Crystal  Symmetry  Case  Method  Result
CoNi2Cu2  I4/mmm  -  DFT-PBE  calculated band gap 0.00 eV
Sc4GeAlC2  No. 187  +3% [0001] uniaxial strain, lateral dimensions fixed  DFT-r2SCAN  density of states within about 0.2 eV of the Fermi level 0.335 states/eV per atom
GaB5N4P2  Amm2  at 1 GPa  PBE0@PBE  calculated smallest direct gap 1.645 eV
WMo2  No. 69  -2% axial strain in the [010] direction  DFT-PBE  longest distance from W to its first shell of neighbours 2.766 Å; mean transverse strain 0.650 %